Compound, Symmetry, Theory, Result
NaHSe, Ama2, DFT-HSE06, calculated band gap 3.32 eV
Gd6O7NF, Cm, DFT-r2SCAN, largest atomic moment 6.86 μB; magnetisation 0.00 T; lead of parallel spins over the best other order -4 meV per magnetic atom